Computed values

* aqueous [Fe(C2H8NO)2(OH)2(H2O)2]³⁺, octahedral, sextet, ligand bound by 2 alcohol OH, protonated at amine N ×2 and coordinated alcohol O ×2; ligand, in any protonation state: ethanolamine: B3LYP-D4/C-PCM with no outer waters shortest bond length from Fe to the ligand's alcohol OH 2.106 Å, longest bond length from Fe to the ligand's alcohol OH 2.194 Å, length of the Fe–O(H) bond 1.888 angstrom, distance from Fe to the nearest coordinated water oxygen 2.118 angstrom, largest Fe–Ow bond distance 2.168 angstrom